DFT results

| Compound | Space group | System | Functional | Remark | net moment change per monovacancy (ΔM_vac) [μ_B] |
|---|---|---|---|---|---|
| HfMnMgO₄ | P4₁22 | neutral oxygen vacancy | r²SCAN+U | - | 0.00 |
| Ir₂Na₂O₇ | I4₁md | neutral oxygen vacancy | DFT-r2SCAN | - | 0.84 |
| K3Cu3Sb2 | R-3m | neutral Cu vacancy | DFT-r2SCAN | - | 1 |
| CsZn₄B₃O₉ | P2/c | neutral oxygen vacancy | DFT-r2SCAN | - | 0.00 |
| VW2Ga2B4 | Immm | neutral Ga vacancy | DFT-r2SCAN | - | 0.00 |
| pyrochlore iridate Ir₂Nd₂O₇ | - | neutral oxygen vacancy | DFT-r2SCAN | 4f moments left out | 0.62 |
| Ta3Ru8Sn5 | P4/mmm | neutral Ru vacancy | DFT-r2SCAN | - | 2.43 |
| Ni9Al6Si10 | Imm2 | neutral Ni vacancy | DFT-r2SCAN | - | 0.00 |
| V₂TiC₂ | R3̄m | neutral carbon vacancy | DFT (LDA) | - | 0.00 |
| BiBa₂KI₂ | R3̄m | neutral iodine vacancy | r²SCAN+rVV10 | - | 1 |
| GaNb₃ | P4/mmm | neutral niobium vacancy | DFT-r2SCAN | - | 0.00 |
| Ru₄Tl₄O₁₃ | F4̄3m | neutral oxygen vacancy | DFT-r2SCAN | - | 0.00 |
| Zr₁₂Li₂₅CN₂₃ | Cm | neutral nitrogen vacancy | DFT-r2SCAN | - | 0.00 |
| ZrInAgSe₂S₂ | Imma | neutral silver vacancy | DFT-r2SCAN | - | 0.00 |
| Ag8Ir8O27 | P-4m2 | neutral O vacancy | DFT-r2SCAN | - | 0.00 |
| Sn₄Au₄Ti₃ | I4̄2m | neutral tin vacancy | DFT-r2SCAN | - | 0.00 |
| Al₂Sr₄Sb₂Se₃ | R3̄m | neutral selenium vacancy | DFT-r2SCAN | - | 0.00 |
| MnAc₃Si₅ | Fdd2 | neutral manganese vacancy | DFT-r2SCAN | - | -4.12 |
| Cu₂Na₄SbP | Amm2 | neutral copper vacancy | DFT-r2SCAN | - | 0.99 |
| Ta₂ZnO₆ | P3̄1m | neutral oxygen vacancy | DFT-r2SCAN | - | 0.00 |
| InAlB₂O₆ | R32 | neutral oxygen vacancy | DFT-r2SCAN | - | 0.00 |
| Lu4HfGe3O14 | R-3m | neutral O vacancy | DFT-r2SCAN | - | 0.00 |
| TiMgN₂ | Pmc2₁ | neutral nitrogen vacancy | DFT-r2SCAN | - | 0.00 |
| Cd₃Mg₃Te₂Se₄ | P4̄m2 | neutral cadmium vacancy | r²SCAN+rVV10 | - | 0.00 |